Computed values

Compound; Symmetry; Case; Theory; Energy difference ΔE with respect to the unstrained lattice [meV atom⁻¹]; Mean biaxial stress (tension positive) [GPa]
rock-salt PbSe; Fm-3m, #225; -1.5% biaxial (111) strain at constant perpendicular cell length; PET-MAD-S 1.6 (machine-learned potential); 4.512; -1.664
antiperovskite Ni3CdN; -; +3% biaxial (001) strain at constant perpendicular cell length; SevenNet-l3i5 (machine-learned potential); 21.74; 9.382